According to r2SCAN, Co substituting for Rh at the coincidence interface of RhAl(110) with O-terminated α-quartz SiO2(0001) (one solute atom per 1.25 nm², matched at 10:6 surface cells, rotated by 0°, SiO2 strained by 0.9% and -1.1%) (remark: not checked against measurements; an idealized interface, with no sites tried inside the SiO2; the partner has distorted; the conductor would break within itself first; the fracture surfaces are metastable; the bare oxygen-rich face may have a lower form) has a substitutional-solute segregation energy to the RhAl fracture surface from bulk RhAl (negative for favorable segregation) of -1.21 eV.